First-principles data

## (101)-oriented AcZnAsO surface in P4/nmm, 7.6 Å thin film
r²SCAN results
surface energy per unit area: 0.81 J/m^2